Computed values

We ran r2SCAN+rVV10 with HSE06 band edges on the KErTe2 (10-11) (R-3m)/BaMg2P2 (10-11) (P-3m1) heterointerface (remark: 4f levels left out) and found that its valence band offset Ev(film) − Ev(substrate) is -0.88 eV and its conduction band offset Ec(film) − Ec(substrate) is -0.99 eV. We ran r2SCAN+rVV10 with dielectric-dependent hybrid r2SCAN band edges on P-4m2 InGaP2(112) [zincblende (110)] on I-42d AgInS2(110), fit 2 (remark: not checked against measurements) and found that its valence band offset Ev(film) − Ev(substrate) is 0.58 eV and its conduction band offset Ec(film) − Ec(substrate) is 0.72 eV. We ran r2SCAN+rVV10 with HSE06 band edges on the TlI (001) (Cmcm)/P (010) (Cmce) heterointerface and found that its valence band offset Ev(film) − Ev(substrate) is -0.95 eV. We ran r2SCAN+rVV10 with HSE06 band edges on the BN (110) (F-43m)/BeS (110) (F-43m) heterointerface and found that its valence band offset Ev(film) − Ev(substrate) is -0.34 eV and its conduction band offset Ec(film) − Ec(substrate) is 1.37 eV. We ran r2SCAN+rVV10 with HSE06 band edges on the CuBSe2 (101) (I-42d)/BeSe (110) (F-43m) heterointerface and found that its valence band offset Ev(film) − Ev(substrate) is 1.37 eV and its conduction band offset Ec(film) − Ec(substrate) is 0.38 eV. When the CuAlSe2 (110) (I-42d)/ZnGeP2 (110) (I-42d) heterointerface is calculated with r2SCAN+rVV10 with dielectric-dependent hybrid r2SCAN band edges (remark: not checked against measurements), the valence band offset Ev(film) − Ev(substrate) is -0.34 eV and the conduction band offset Ec(film) − Ec(substrate) is 0.34 eV. When the InP (111)B (F-43m)/AlAs (111)A (F-43m) heterointerface, fit 3 is calculated with r2SCAN+rVV10 with HSE06 band edges (remark: not checked against measurements), the valence band offset Ev(film) − Ev(substrate) is 0.13 eV and the conduction band offset Ec(film) − Ec(substrate) is -0.47 eV. We ran DFT-HSE06 on I-42d AgGaSe2(101) on I-42d CdGeAs2(101), fit 2 (remark: this method missed its lab check) and found that its valence band offset Ev(film) − Ev(substrate) is -1.09 eV and its conduction band offset Ec(film) − Ec(substrate) is -0.15 eV. We ran r2SCAN+rVV10 with HSE06 band edges on the CsPbBr3 (100) (Pm-3m)/InN (11-20) (P6_3mc) heterointerface and found that its valence band offset Ev(film) − Ev(substrate) is 0.87 eV. When the BN (110) (F-43m)/RaF2 (110) (Fm-3m) heterointerface is calculated with r2SCAN+rVV10 with HSE06 band edges, the valence band offset Ev(film) − Ev(substrate) is 2.51 eV and the conduction band offset Ec(film) − Ec(substrate) is 0.50 eV. We ran r2SCAN+rVV10 with HSE06 band edges on the PbF2 (110) (Fm-3m)/RbBr (110) (Fm-3m) heterointerface and found that its valence band offset Ev(film) − Ev(substrate) is -0.71 eV. Measurements on the interface of Ge with Si find a valence band offset of 0.22 eV (in size, strained Si on Ge(001), XPS). When the Ge (100) (Fd-3m)/Si (100) (Fd-3m) heterointerface, fit 2 is calculated with r2SCAN+rVV10 with HSE06 band edges, the valence band offset Ev(film) − Ev(substrate) is 0.82 eV.